DFT results

monoclinic HfGa2F8 (space group C2/m) by GGA-PBEsol → hole mass (harmonic mean over directions) 1.551 m_e, shear modulus (Hill average) 20.98 GPa, Young's modulus (Hill average) 55.20 GPa, Poisson's ratio (Hill average) 0.316, longitudinal speed of sound in a polycrystal 3.961 km/s
trigonal GaSF (space group P3m1), under 0.5 GPa by LDA → hole mass (harmonic mean over directions) 1.578 m_e